{"compound": "Bi2K3Na3", "space_group": "P-4m2", "method": "r2SCAN+rVV10, from the elastic constants", "longitudinal sound velocity vl (polycrystalline average) [km s⁻¹]": 2.90, "transverse elastic wave velocity vt of the polycrystalline material [km s⁻¹]": 1.69, "ΘD (elastic) [K]": 174}
{"compound": "MgGeTeO6", "space_group": "P42nm", "method": "r2SCAN, from the elastic constants", "longitudinal sound velocity vl (polycrystalline average) [km s⁻¹]": 7.86, "transverse elastic wave velocity vt of the polycrystalline material [km s⁻¹]": 4.54, "ΘD (elastic) [K]": 679}
{"compound": "Cs6Ge6Tl6Zn", "space_group": "R-3", "method": "r2SCAN, from the elastic constants", "longitudinal sound velocity vl (polycrystalline average) [km s⁻¹]": 1.59, "transverse elastic wave velocity vt of the polycrystalline material [km s⁻¹]": 0.86, "ΘD (elastic) [K]": 77}
{"compound": "GeO4Ti", "space_group": "I-4m2", "method": "r2SCAN, from the elastic constants", "longitudinal sound velocity vl (polycrystalline average) [km s⁻¹]": 8.11, "transverse elastic wave velocity vt of the polycrystalline material [km s⁻¹]": 4.05, "ΘD (elastic) [K]": 604}